K5NbO5 in C2/c / DFT (r2SCAN) / r2SCAN gap without SOC: 3.23 eV
La3NiAlS7 in P6_3 / DFT (r2SCAN) / distance between the nearest aluminum and sulfur atoms: 2.22 Å / distance between the nearest nickel and sulfur atoms: 2.45 Å / distance between the nearest lanthanum and sulfur atoms: 2.89 Å
CaCoP in P2_13 / DFT (r2SCAN) / main component V_zz of the EFG tensor at Ca: -0.25 ×10²¹ V/m² / Ca-site field-gradient asymmetry parameter: 0.00 / unsigned quadrupole coupling constant (QCC) of Ca: 0.245 MHz / highest NQR transition frequency for Ca: 0.052 MHz / main component V_zz of the EFG tensor at Co: -0.62 ×10²¹ V/m² / Co-site field-gradient asymmetry parameter: 0.00
Mn3Rh4Ge in I4/mmm / DFT (r2SCAN) / number of electrons in occupied 4p states per Ge atom: 2.9 / centroid of the occupied Ge 4p PDOS (E_F = 0): -4.36 eV
BaN in C2/m / r2SCAN+rVV10 / elastic constant C11: 68.1 GPa / elastic constant C12: 21.8 GPa / elastic constant C13: 15.4 GPa / elastic constant C22: 67.9 GPa / elastic constant C23: 23.3 GPa / elastic constant C33: 59.0 GPa
V2WO8 in Cm / GW (G0W0 from r2SCAN) / calculated VBM–CBM gap: 2.73 eV
Ni5SnSi in P4/mmm / DFT (r2SCAN) / interband imaginary permittivity ε″ at 0.5 eV: 57 / interband imaginary permittivity ε″ at 0.75 eV: 109 / interband imaginary permittivity ε″ at 1 eV: 58 / interband imaginary permittivity ε″ at 1.25 eV: 47 / interband imaginary permittivity ε″ at 1.5 eV: 32 / interband imaginary permittivity ε″ at 2 eV: 16
Ba3IrO5 in Immm / DFT (r2SCAN) / calculated density: 7.57 g/cm³